Simulation summary

With PW6B95-D3(BJ)//ωB97X-D3(BJ), we obtain for the gas-phase ligand-exchange reaction RhCl(PF₃)₂ + SiH₂I₂ → RhI(PF₃)₂ + SiH₂ClI (remark: not checked against measurements; the saddle lies below the separated products) an enthalpic barrier at 298 K from infinitely separated reactants along the singlet reaction path of -65.5 kJ mol⁻¹.